First-principles data

YAg3AuIn [R3m]; PET-OMat-S (machine-learned potential); B0: 86 GPa
GaAl₂ [I4/mmm]; revPBE; density of states N(E) averaged over approximately EF ± 0.2 eV: 0.418 states/eV per atom
boron phosphide (BP) [P-6m2], atomically thin sheet, 3 layers; rev-vdW-DF2; cleaving energy: 0.37 J/m2
In₂PSb [R3m], Te_Sb, 1 in 7; DFT (PBEsol) (remark: doubtful); density of states N(E) averaged over approximately EF ± 0.4 eV: 0.114 states/eV per atom
Ni₃Sn [P6₃/mmc], (0001) face, 6.3 Å film; SevenNet-l3i5 (machine-learned potential); surface energy per unit area: 1.29 J/m2
InGa₃As₄ [Cm], (010) face, 8.2 Å film; DFT (PBE); ionization potential: 5.08 eV
AgIn [P-6m2], (11-20) face, 8.1 Å film; DFT (PBE); surface energy per unit area: 0.38 J/m2
delta3-molybdenum mononitride, neutral Oᵢ, 32-atom cell, Mo-rich; DFT (PBEsol); formation energy: 4.25 eV
RbLiS [P4/nmm], (100) face, 10.9 Å film; DFT (PBE); CBM depth below vacuum: 1.15 eV
orthorhombic NiGe [Pnma], (010) surface, 3.4 Å film; WC; E_vac − EF: 4.73 eV
lanthanum orthoantimonate (LaSbO₄) [Pbcn]; DFT (r2SCAN); me*: 0.55 m_e
iridium (Ir); DFT (r2SCAN); density of states N(E) averaged over approximately EF ± 0.4 eV: 0.856 states/eV per atom
TiO2 [Pnma], (001) surface, 13.6 Å film; DFT (PBE); CBM depth below vacuum: 4.10 eV [measured: TiO2 (phase not stated): electron affinity 4.1 eV (from conduction band minimum versus vacuum)]
InGaSe₂ [R3m]; DFT (r2SCAN) (remark: doubtful: it includes the strain energy of another functional's geometry); formation energy from the elements: -0.66 eV per atom
Mg₂ZnO₃ [P-3m1], (10-10) face, 7.8 Å film; DFT (PBEsol); CBM depth below vacuum: 3.95 eV
Zn₂GeSiN₄ [Pc], S_N (site 3 of 4), 12.5% S; revPBE; calculated width of the largest electronic gap close to EF: 1.978 eV; calculated E_LUMO − E_HOMO: 0.000 eV
In₃GaO₆ [R3], Al_Ga, 1 in 4; PBE0@PBE; calculated width of the largest electronic gap close to EF: 3.414 eV; calculated E_LUMO − E_HOMO: 3.414 eV
MoSi3C4 [P3m1], neutral C vacancy (site 3 of 4), 32-atom cell; GFN1-xTB (tight binding); density of states N(E) averaged over approximately EF ± 0.4 eV: 0.359 states/eV per atom
Ga₂AlAsSb₂ [P3m1], (11-20) face, 6.5 Å film; HSEsol; ionization potential: 5.33 eV
Al₃GaO₆ [R3], Zn_Al (site 2 of 3), 1 in 12; DFT (PBE); lattice parameter along the a axis: 4.895 Å; unit-cell edge length c: 13.32 Å; mean dopant–neighbour distance over the 6 closest atoms: 2.076 Å; relative variation of the volume per atom: 1.523 %
BaCd2P2 [P-3m1], Sn substituting for P, 1 in 12; DFT (LDA) (remark: doubtful: it includes the strain energy of another functional's geometry); energy of substitution: 1.67 eV
CoCuSi₂ [Pmn2₁], (010) face, 10.4 Å film; PET-OMat-S (machine-learned potential); surface energy per unit area: 1.58 J/m2
MoCrAl [I4mm], (110) face, 4.3 Å film; DFT (PBE) (remark: doubtful); density of states N(E) averaged over approximately EF ± 0.2 eV: 1.103 states/eV per atom
magnesium oxide (MgO) [F-43m]; PET-MAD-S 1.6 (machine-learned potential); B0: 122 GPa [measured: MgO (periclase, Fm-3m): bulk modulus 163 GPa (adiabatic)]